[r²SCAN+rVV10 shifted to the HSE06 gap] CaAg2F6 (No. 2): E_onset (direct absorption, α = 1/μm) = 2.94 eV, calculated blueshift of the absorption onset from the bandgap = 0.09 eV, E_onset (direct absorption, α = 10/μm) = 3.00 eV, absorption coefficient at 589 nm from direct transitions = 0.00 per μm, ideal PCE at 0.5 μm absorber thickness (direct transitions only) = 5.2 %
[r²SCAN+U shifted to the HSE06 gap] Rb2MgCrF6 (No. 139): E_onset (direct absorption, α = 1/μm) = 4.52 eV, calculated blueshift of the absorption onset from the bandgap = 0.07 eV, E_onset (direct absorption, α = 10/μm) = 9.02 eV, absorption coefficient at 589 nm from direct transitions = 0.00 per μm, ideal PCE at 0.5 μm absorber thickness (direct transitions only) = 0.0 %
[r²SCAN shifted to the HSE06 gap] Ag2CdF6 (No. 2): E_onset (direct absorption, α = 1/μm) = 2.94 eV, calculated blueshift of the absorption onset from the bandgap = 0.08 eV, E_onset (direct absorption, α = 10/μm) = 2.96 eV, absorption coefficient at 589 nm from direct transitions = 0.00 per μm, ideal PCE at 0.5 μm absorber thickness (direct transitions only) = 5.2 %